Simulation summary

With LAK, we obtain for Cd substituting for Li in LiZnSb (Pmmn) (under +0.5% of biaxial strain in the (100) plane, 1 in 8) a DOS near EF (about ±0.4 eV) of 0.107 states/eV per atom. With DFT-PBE, we obtain for Ti2AlN MAX phase a DOS near EF (about ±0.4 eV) of 0.445 states/eV per atom. Calculations on C substituting for N (next to 1 Cr and 5 Ti) in Ti3CrN4 (P4/mmm) (1 in 16) with DFT-PBEsol yield a DOS near EF (about ±0.4 eV) of 0.425 states/eV per atom, a net magnetic moment of the simulation cell (spin only) of 0.051 μB and a max. atomic spin moment ms of 2.167 μB. With DFT-r2SCAN, we obtain for a neutral vacancy on the Al sublattice in LiRhAl2 (Fm-3m, No. 225) (supercell of 32 atoms) a DOS near EF (about ±0.4 eV) of 0.356 states/eV per atom. With DFT-PBEsol, we obtain for Ge3C (P-6m2, No. 187) a DOS near EF (about ±0.4 eV) of 0.202 states/eV per atom. With DFT-PBEsol, we obtain for a neutral Al vacancy in hcp aluminium (supercell of 48 atoms) (remark: doubtful) a DOS near EF (about ±0.4 eV) of 0.432 states/eV per atom. With DFT (LDA), we obtain for a neutral vacancy on the Ni sublattice in Co2NiSi6 (P-3m1, No. 164) (supercell of 36 atoms) a DOS near EF (about ±0.4 eV) of 0.254 states/eV per atom. With DFT (LDA), we obtain for a substitutional Ga impurity at the Co site (6-fold site) in nonacobalt octasulfide (Co9S8) (Fm-3m, No. 225) (substitution level 1/18) a DOS near EF (about ±0.4 eV) of 0.552 states/eV per atom. With DFT-PBEsol, we obtain for a neutral vacancy on the Hf sublattice in hafnium digermanide (HfGe2) (Cmcm, No. 63) (supercell of 30 atoms) a DOS near EF (about ±0.4 eV) of 0.270 states/eV per atom. Calculations on a substitutional O impurity at the N site (site 5 of 5) in ZrNb5CN5 (P3m1, No. 156) (O doping level: 20%) with DFT-PBE yield a DOS near EF (about ±0.4 eV) of 0.302 states/eV per atom. Calculations on Pt substituting for Ni in Ni2Cu3 (R-3m) (7.14% Pt) with DFT-PBEsol yield a DOS near EF (about ±0.4 eV) of 0.847 states/eV per atom. Calculations on a substitutional Sr impurity at the Sc site in Y3ScCu4 (Im-3m, No. 229) (substitution level 1/4) with r2SCAN+D3(BJ) yield a DOS near EF (about ±0.4 eV) of 0.639 states/eV per atom. With GFN1-xTB (tight binding), we obtain for a neutral vacancy on the Ge sublattice in GeSi3 (R-3m, No. 166) (supercell of 32 atoms) a DOS near EF (about ±0.4 eV) of 0.723 states/eV per atom. With DFT-PBE, we obtain for a substitutional vanadium impurity at the Ta site (6-fold site) in Ta2NbN3 (P-62c, No. 190) (V doping level: 25%) a DOS near EF (about ±0.4 eV) of 0.173 states/eV per atom. With optB88-vdW, we obtain for a substitutional Ge impurity at the P site in Al2NP (R-3m, No. 166) (substitution level 1/7) a DOS near EF (about ±0.4 eV) of 0.194 states/eV per atom. With DFT-r2SCAN, we obtain for a neutral vacancy on the Ti sublattice in Ti3Se4 (P63/m, No. 176) (supercell of 28 atoms) a DOS near EF (about ±0.4 eV) of 0.594 states/eV per atom.